We ran PET-OMat-S+D3(BJ) (machine-learned potential) on the point defect Cd_Zn (site 5 of 5) in Mg₂Zn₅S₇ (space group R3m) (1 in 15) and found that its substitution energy is 0.44 eV.
When the point defect O_N in Al₂NP (space group P4̄m2) (1 in 8) is calculated with r2SCAN meta-GGA, the substitution energy is -1.91 eV.